First-principles data

germanium(IV) bromide (I-42m), external pressure of 3 GPa
functional: r²SCAN+D3(BJ)-ATM
remark: doubtful
reciprocal of the direction-averaged inverse hole effective mass: 0.827 m_0